GFN1-xTB (tight binding) predicts that cubic W4GaS8 (F-43m) (-0.75% biaxial strain parallel to (001)) has a mean atomic volume of 17.7 Å3/atom.

PET-OMAD-S (machine-learned potential) predicts that trigonal CdHgZn2S4 (P3m1) (+3% biaxial strain parallel to (0001)) has a mean atomic volume of 22.8 Å3/atom.

PBEsol predicts that hexagonal ordered Ge1.5Si1.5N4 (P-6) (-2% biaxial strain parallel to (0001)) has a mean atomic volume of 11.0 Å3/atom.

PET-OMAD-S (machine-learned potential) predicts that monoclinic ordered PtGe0.25Si0.75 (Pm) (-1% [100] uniaxial strain) has a mean atomic volume of 15.2 Å3/atom.